NiPtO3 in R-3, temperature: 300 / hybrid DFT (HSE06) (remark: without scattering by spins) / largest principal value of the lattice thermal conductivity tensor at room temperature (HSE06, phonon BTE) 28.51 W/mK / average isotopically pure lattice thermal conductivity at room temperature (BTE, HSE06) 24.75 W/mK / aa component of the lattice thermal conductivity tensor at room temperature (phonon Boltzmann equation, DFT-HSE06) 28.51 W/mK / κL along b at room temperature (BTE, HSE06) 28.51 W/mK / κL,c (300 K, BTE, HSE06) 16.29 W/mK
B2 GaNi in Pm-3m, No. 221, wavelength: 633, thickness: 10 / r2SCAN, from the optical spectrum / intraband plasma energy ħω_p 7.38 eV
tin arsenide (Sn3As4) in P-43m, No. 215 / r2SCAN+rVV10 / net magnetization 0.00 μB per atom
Nd4Na5Ge4O16F in I-4, No. 82 / DFT (r2SCAN) / direction-averaged CLTE at room temperature (full QHA with r2SCAN) 14.1 ×10⁻⁶ K⁻¹ / fraction of the positive contribution to thermal expansion canceled by modes with negative Grüneisen parameters at room temperature (r2SCAN) 0.00 % / mean linear CTE mismatch with 17 × 10⁻⁶/K at room temperature (r2SCAN) 3.9 ×10⁻⁶ K⁻¹
lead telluride (Pb2Te3) in C2/c, No. 15 / r2SCAN, of the electrons alone, at long wavelengths / birefringence magnitude 0.475 / refraction index 4.371
intermetallic CdBi4 in P21/c, No. 14 / r2SCAN+rVV10 / average volume per atom 35.3 Å³ per atom
Be2PoTe in I-42d, temperature: 300 / r2SCAN+rVV10 / lattice thermal conductivity κL in the c direction at room temperature from the phonon BTE with the r2SCAN functional 29.26 W/mK
protactinium niobium oxide (PaNb3O10) in P6mm, No. 183 / TASK / theoretical difference between the minimum direct gap and the fundamental gap with the TASK functional 0.02 eV
TaSiN3 in C2/m, No. 12 / DFT (r2SCAN) / formation energy -1.13 eV per atom
rocksaline MoMgN2 / DFT (r2SCAN) / crystal density 6.38 g/cm³ / decomposition energy (negative if stable) -217 meV/atom / E_coh 5.30 eV per atom
Re3CN in R-3m, No. 166 / DFT (r2SCAN) / net magnetization 0.00 μB per atom
cesium neptunium oxide (CsNpO4) in Pbcm, No. 57 / DFT (r2SCAN) / net magnetization 0.00 μB per atom
cubic SrTiO3 in Pm-3m / r2SCAN, an upper bound / ferroelectric double-well depth 0.0 meV/atom / barrier height ΔE for switching the polarization from +P to −P 0.0 meV/atom
chalcopyrite CdSnP2 in I-42d, temperature: 300 / DFT (r2SCAN) / largest principal value of the r2SCAN BTE lattice thermal conductivity tensor at room temperature 17.53 W/mK / directionally averaged lattice thermal conductivity κl at room temperature for a monoisotopic composition (Peierls–Boltzmann equation, r2SCAN) 17.86 W/mK / 4ph scattering rate Γ_4ph normalised by the total rate for heat-carrying modes at room temperature (BTE with r2SCAN force constants) 16.6 % / phonon mean-free-path at a normalised accumulated thermal conductivity of 0.5 at room temperature (Peierls–Boltzmann equation, r²SCAN) 328.2 nm / κL along a at room temperature (BTE, r2SCAN) 16.90 W/mK / b-axis lattice thermal conductivity at room temperature from the Boltzmann transport equation with r2SCAN 16.90 W/mK [observed: thermal conductivity 14 W/(m K) (chalcopyrite, 300 K)]
HfSe2O6 in P-3, No. 147 / hybrid DFT (HSE06) / theoretical direct band gap 5.81 eV / theoretical Eg (with SOC) 5.24 eV
CaGa3AlThN6 in P1 / DFT (PBEsol) / net magnetization 0.00 μB per atom
intermetallic GdMnNi3Cu in R3m, No. 160 / phonons alone in PBEsol, with the spins held in order, at 300 K / resistivity due to electron-phonon scattering at room temperature 21.52 micro-ohm cm / electronic mean free path ℓ (300 K, phonon scattering only) 12.2 nm
Cu12OTe8 in F-43m, No. 216 / DFT (r2SCAN) / crystal density 6.53 g/cm³ / decomposition energy (negative if stable) 166 meV/atom / E_coh 3.21 eV per atom / total density of states (TDOS) at EF 0.61 per eV per atom
In2Ga2AsP3 in C2, (101) surface / DFT (r2SCAN) / surface energy 0.74 J m⁻²
calcium nickel oxide (CaNi2O4) in Pbcm, No. 57, (100) surface plane / DFT (r2SCAN) / surface energy 0.98 J m⁻²
sodium strontium niobium oxide (NaSr2Nb5O10) in Pmc21, No. 26 / DFT (r2SCAN) / net magnetization 0.00 μB per atom
Na2Ba2O in P63/mmc / DFT (r2SCAN) / net magnetization 0.00 μB per atom
Mo2NbTaC2N2 in Pmm2, No. 25 / DFT (r2SCAN) / electron-phonon resistivity at 300 K 21.3 micro-ohm cm
intermetallic GaAl3 in Pm-3m, No. 221 / revTPSS / average volume per atom 16.2 Å³ per atom